Computed values

[r²SCAN] V6IrGe (Pm-3): V 3d electron count per atom (filled states) = 4.0, centre of gravity of the occupied V 3d states with respect to the Fermi energy = -1.84 eV, Ir 5d electron count per atom (filled states) = 7.8, centre of gravity of the occupied Ir 5d states with respect to the Fermi energy = -4.06 eV, Ge 4s electron count per atom (filled states) = 1.4, centre of gravity of the occupied Ge 4s states with respect to the Fermi energy = -9.91 eV
[r2SCAN+rVV10] SrSnSeS (Pmm2): Sn 5s electron count per atom (filled states) = 1.9, normalized first moment of the occupied Sn 5s projected density of states about the VBM = -6.14 eV, Sn 5p electron count per atom (filled states) = 1.8, Se 4p electron count per atom (filled states) = 5.1, normalized first moment of the occupied Se 4p projected density of states about the VBM = -2.96 eV, S 3p electron count per atom (filled states) = 4.9
[r²SCAN] Ba2SrMoO6 (C2/m, #12): Ba 5p electron count per atom (filled states) = 5.9, normalized first moment of the occupied Ba 5p projected density of states about the VBM = -10.78 eV, Mo 4d electron count per atom (filled states) = 3.3, normalized first moment of the occupied Mo 4d projected density of states about the VBM = -3.78 eV, O 2p electron count per atom (filled states) = 5.1, normalized first moment of the occupied O 2p projected density of states about the VBM = -1.66 eV
[r2SCAN+rVV10] C16H18N4Na2O12V2 (P-1, #2): V 3d electron count per atom (filled states) = 3.0, normalized first moment of the occupied V 3d projected density of states about the VBM = -3.89 eV, C 2p electron count per atom (filled states) = 2.6, normalized first moment of the occupied C 2p projected density of states about the VBM = -5.19 eV, O 2p electron count per atom (filled states) = 4.8, normalized first moment of the occupied O 2p projected density of states about the VBM = -3.86 eV